Calculated properties

reaction [MgCl(H2O)5]⁺ (octahedral, singlet) → [MgCl(H2O)4]⁺ (trigonal bipyramidal, singlet) in water, balanced with H2O(l) by LC-ωPBE-D3(BJ)/SMD//B3LYP-D4 with no outer waters (remark: not checked against measurements) → ΔG° at 25 °C 10.6 kJ mol⁻¹
aqueous conversion of [Ce(NH3)(OH)(H2O)6]²⁺ (square antiprismatic, doublet) to [Ce(NH3)(OH)(H2O)6]²⁺ (dodecahedral, doublet) by ωB97M-V/SMD//B3LYP-D4 with 12 explicit outer waters and a learned potential's vibrations (remark: not checked against measurements; unsure by about 10 kJ/mol) → ΔG° at 25 °C 16.0 kJ mol⁻¹
reaction [TiF2(OH)2(H2O)2] (distorted octahedral, S = 0) → [TiF2(OH)2(H2O)] (trigonal bipyramidal, S = 0) in water, balanced with H2O(l) by LC-ωPBE-D3(BJ)/SMD//B3LYP-D4 with no outer waters (remark: not checked against measurements) → ΔG° at 25 °C 1.0 kJ mol⁻¹
aqueous conversion of [La(H2PO4)(H2O)8]²⁺ (tricapped trigonal prismatic, singlet, ligand bound by 1 phosphoryl O, protonated at phosphoryl O ×2) to [La(H2PO4)(H2O)8]²⁺ (tricapped trigonal prismatic, singlet, ligand bound by 1 phosphoryl OH, protonated at coordinated phosphoryl O and phosphoryl O), ligand, in any protonation state: phosphate by ωB97M-V/SMD//B3LYP-D4 with no outer waters (remark: not checked against measurements) → ΔG° at 25 °C 15.1 kJ mol⁻¹
aqueous conversion of [Cu(C3H6NO3)(H2O)4]⁺ (octahedral, doublet, ligand bound by 1 amine N and 1 carboxyl O, protonated at alcohol O) to [Cu(C3H6NO3)(H2O)3]⁺ (square pyramidal, doublet, ligand bound by 1 amine N and 1 carboxyl O, protonated at alcohol O), balanced by liquid water; ligand, in any protonation state: L-serinate by ωB97M-V/SMD//B3LYP-D4 with no outer waters (remark: not checked against measurements) → ΔG° at 25 °C 0.2 kJ mol⁻¹
aqueous conversion of [Y(C2H5O7P2)(OH)(H2O)6]⁻ (dodecahedral, singlet, ligand bound by 1 phosphoryl O, protonated at alcohol O and phosphoryl O) to [Y(C2H5O7P2)(OH)(H2O)4]⁻ (dodecahedral, singlet, ligand bound by 3 phosphoryl O, protonated at alcohol O and phosphoryl O), balanced by liquid water; ligand, in any protonation state: 1-hydroxyethane-1,1-diphosphonate by r2SCAN-D4/SMD//B3LYP-D4 with no outer waters (remark: not checked against measurements) → ΔG° at 25 °C -11.2 kJ mol⁻¹
aqueous conversion of [Pb(NH3)(H2O)5]²⁺ (distorted pentagonal pyramidal, singlet) to [Pb(NH3)(H2O)3]²⁺ (seesaw, singlet), balanced with H2O(l) by LC-ωPBE-D3(BJ)/SMD//B3LYP-D4 with no outer waters (remark: not checked against measurements) → ΔG° at 25 °C -14.0 kJ mol⁻¹
aqueous conversion of [Ge(HO2)(OH)3(H2O)] (trigonal bipyramidal, singlet, ligand bound by 1 O, protonated at O) to [Ge(HO2)(OH)3] (tetrahedral, singlet, ligand bound by 1 O, protonated at O), balanced by liquid water; ligand, in any protonation state: peroxide by PBE0-D3(BJ)/SMD//B3LYP-D4 with no outer waters (remark: not checked against measurements) → ΔG° at 25 °C -22.0 kJ mol⁻¹
the aqueous conversion of [Ni(C6H6O7)(H2O)3] (octahedral, triplet, ligand bound by 1 alcohol OH and 2 carboxyl O, protonated at carboxyl O and coordinated alcohol O) to [Ni(C6H6O7)(H2O)4] (octahedral, triplet, ligand bound by 1 alcohol OH and 1 carboxyl O, protonated at carboxyl O and coordinated alcohol O), balanced by liquid water; ligand, in any protonation state: citrate by PBE0-D3(BJ)/SMD//B3LYP-D4 with no outer waters (remark: not checked against measurements) → ΔG° at 25 °C 14.6 kJ mol⁻¹
the aqueous conversion of [B(C4H4O6)(OH)] (trigonal planar, singlet, ligand bound by 2 alcohol O, protonated at carboxyl O ×2) to [B(C4H4O6)(OH)(H2O)] (tetrahedral, singlet, ligand bound by 1 alcohol O and 1 carboxyl O, protonated at alcohol O and carboxyl O), balanced by liquid water; ligand, in any protonation state: L-tartrate by r2SCAN-D4/SMD//B3LYP-D4 with no outer waters (remark: not checked against measurements) → ΔG° at 25 °C 3.7 kJ mol⁻¹
the aqueous conversion of [Co(C5H7O2)(H2O)4]²⁺ (octahedral, quintet, ligand bound by 2 carbonyl O) to [Co(C5H7O2)(H2O)4]²⁺ (octahedral, singlet, ligand bound by 2 carbonyl O), ligand, in any protonation state: acetylacetonate by r2SCAN-D4/SMD//B3LYP-D4 with no outer waters (remark: not checked against measurements; a ligand is largely a radical, so the oxidation state is only formal) → ΔG° at 25 °C -36.1 kJ mol⁻¹
aqueous conversion of [SbCl3(OH)]⁻ (seesaw, singlet) to [SbCl3(OH)(H2O)]⁻ (square pyramidal, singlet), balanced with H2O(l) by LC-ωPBE-D3(BJ)/SMD//B3LYP-D4 with no outer waters (remark: not checked against measurements) → ΔG° at 25 °C 13.9 kJ mol⁻¹
aqueous conversion of [TaO(C3H7NO2)(OH)3(H2O)] (distorted octahedral, singlet, ligand bound by 1 carboxyl O, protonated at amine N) to [TaO(C3H6NO2)(OH)2] (square pyramidal, singlet, ligand bound by 1 amine N and 1 carboxyl O), balanced by liquid water; ligand, in any protonation state: L-alaninate by PBE0-D3(BJ)/SMD//B3LYP-D4 with no outer waters (remark: not checked against measurements) → ΔG° at 25 °C -4.7 kJ mol⁻¹
aqueous conversion of [Ca(OH)(H2O)6]⁺ (capped trigonal prismatic, singlet) to [Ca(OH)(H2O)5]⁺ (octahedral, singlet), balanced with H2O(l) by ωB97M-V/SMD//B3LYP-D4 with 12 explicit outer waters and a learned potential's vibrations (remark: not checked against measurements; unsure by about 10 kJ/mol) → ΔG° at 25 °C 8.0 kJ mol⁻¹
aqueous conversion of [Cu(C6H6O7)(H2O)3] (octahedral, doublet, ligand bound by 1 alcohol OH and 2 carboxyl O, protonated at carboxyl O and coordinated alcohol O) to [Cu(C6H6O7)(H2O)2] (square pyramidal, doublet, ligand bound by 1 alcohol OH and 2 carboxyl O, protonated at carboxyl O and coordinated alcohol O), balanced by liquid water; ligand, in any protonation state: citrate by ωB97M-V/SMD//B3LYP-D4 with no outer waters (remark: not checked against measurements) → ΔG° at 25 °C -2.0 kJ mol⁻¹
aqueous conversion of [Ni(C3H2O4)(OH)(H2O)3]⁻ (octahedral, triplet, ligand bound by 2 carboxyl O) to [Ni(C3H2O4)(OH)(H2O)4]⁻ (octahedral, triplet, ligand bound by 1 carboxyl O), balanced by liquid water; ligand, in any protonation state: malonate by LC-ωPBE-D3(BJ)/SMD//B3LYP-D4 with no outer waters (remark: not checked against measurements) → ΔG° at 25 °C 16.1 kJ mol⁻¹
aqueous conversion of [Cu(C3H3NS)(H2O)5]²⁺ (octahedral, doublet, ligand bound by 1 ring N) to [Cu(C3H3NS)(H2O)4]²⁺ (square pyramidal, doublet, ligand bound by 1 ring N), balanced by liquid water; ligand, in any protonation state: thiazole by PBE0-D3(BJ)/SMD//B3LYP-D4 with no outer waters (remark: not checked against measurements) → ΔG° at 25 °C -1.4 kJ mol⁻¹
aqueous conversion of [TiF2(OH)2(H2O)2] (distorted octahedral, singlet) to [TiOF2(H2O)2] (square pyramidal, singlet), balanced with H2O(l) by r2SCAN-D4/SMD//B3LYP-D4 with no outer waters (remark: not checked against measurements) → ΔG° at 25 °C 25.7 kJ mol⁻¹
aqueous conversion of [La(OH)3(H2O)4] (roughly pentagonal bipyramidal, singlet) to [La(OH)3(H2O)2] (trigonal bipyramidal, singlet), balanced with H2O(l) by LC-ωPBE-D3(BJ)/SMD//B3LYP-D4 with no outer waters (remark: not checked against measurements) → ΔG° at 25 °C -26.9 kJ mol⁻¹
the aqueous conversion of [MoO3(C2H3O2)2(H2O)]²⁻ (distorted octahedral, singlet, ligand bound by 2 carboxyl O) to [MoO3(C2H3O2)2]²⁻ (octahedral, singlet, ligand bound by 3 carboxyl O), balanced by liquid water; ligand, in any protonation state: acetate by PBE0-D3(BJ)/SMD//B3LYP-D4 with no outer waters (remark: not checked against measurements) → ΔG° at 25 °C -2.5 kJ mol⁻¹
aqueous conversion of [Zr(C2H5O7P2)(OH)(H2O)4] (dodecahedral, singlet, ligand bound by 3 phosphoryl O, protonated at alcohol O and phosphoryl O) to [Zr(C2H6O7P2)(OH)2(H2O)2] (octahedral, singlet, ligand bound by 2 phosphoryl O, protonated at alcohol O and phosphoryl O ×2), balanced by liquid water; ligand, in any protonation state: 1-hydroxyethane-1,1-diphosphonate by r2SCAN-D4/SMD//B3LYP-D4 with no outer waters (remark: not checked against measurements) → ΔG° at 25 °C -9.0 kJ mol⁻¹
the aqueous conversion of [Ta(NO3)(OH)4(H2O)] (distorted octahedral, singlet, ligand bound by 1 O) to [Ta(NO3)(OH)4] (octahedral, singlet, ligand bound by 2 O), balanced by liquid water; ligand, in any protonation state: nitrate by ωB97M-V/SMD//B3LYP-D4 with no outer waters (remark: not checked against measurements) → ΔG° at 25 °C 9.3 kJ mol⁻¹
aqueous conversion of [Fe(C5H7O2)(OH)(H2O)3]⁺ (octahedral, sextet, ligand bound by 2 carbonyl O) to [Fe(C5H7O2)(OH)(H2O)2]⁺ (trigonal bipyramidal, sextet, ligand bound by 2 carbonyl O), balanced by liquid water; ligand, in any protonation state: acetylacetonate by LC-ωPBE-D3(BJ)/SMD//B3LYP-D4 with no outer waters (remark: not checked against measurements) → ΔG° at 25 °C 3.6 kJ mol⁻¹
aqueous conversion of [Ga(H2PO4)(OH)(H2O)4]⁺ (octahedral, singlet, ligand bound by 1 phosphoryl O, protonated at phosphoryl O ×2) to [Ga(HPO4)(H2O)4]⁺ (octahedral, singlet, ligand bound by 2 phosphoryl O, protonated at phosphoryl O), balanced by liquid water; ligand, in any protonation state: phosphate by LC-ωPBE-D3(BJ)/SMD//B3LYP-D4 with no outer waters (remark: not checked against measurements) → ΔG° at 25 °C 16.7 kJ mol⁻¹